AlPSiSe (P3m1) was studied in r2SCAN+D4, where its m$_{h}$* (harmonic average over directions) equals 0.468 m0.

Within r2SCAN+D4, CsGaSe$_{2}$ (C2/c) is found to have a m$_{h}$* (harmonic average over directions) of 1.428 m0.